Within v2-sregTM, Pd6Ca2Sb (C2/m, #12) is found to have an electronic DOS in a window of about ±0.2 eV centered on the Fermi energy of 0.477 states/eV per atom.
a Rh2YB2C(100) slab (I4/mmm, #139) (3.7 Å film) was studied in r2SCAN, where its electronic DOS in a window of about ±0.2 eV centered on the Fermi energy equals 0.369 states/eV per atom.